Simulation summary

Task: estimate the PBEsol on HSE06 geometries result for O-site P in monoclinic ZnGaInO4 (space group P2/m) (Ga and Zn ordered in rows, charge +2, spin 1/2, on the O site with 2 Ga and 2 Zn at a mean 2.03 Å, about C1 symmetry, nucleus: P with 1 O at 1.61 Å, 1 Zn at 2.30 Å and 2 Ga at 2.32 Å, part of the defect and with the most spin) (remark: this charge is never the stable one).
Answer: site spin magnetisation (Voronoi-cell integration) 0.429 electrons

Q: What does r2SCAN on r2SCAN+rVV10 geometries give for a surface Si atom (bonded to 3 O, and to C of the adsorbate; 1.0 Å below the adsorbate-free surface's top heavy atom) beside reacted CH2 (turned into CH3O (with OH from the slab, on Si)) on (0001) surface of α-quartz (SiO2) with 9.7 geminal silanol groups per nm² (coverage = 0.70/nm2) (remark: other products may be lower)?
A: The ground-state partial charge on Si from Bader analysis is 3.11 e and the QTAIM charge of Si in the presence of the core hole, including the hole's charge is 2.96 e.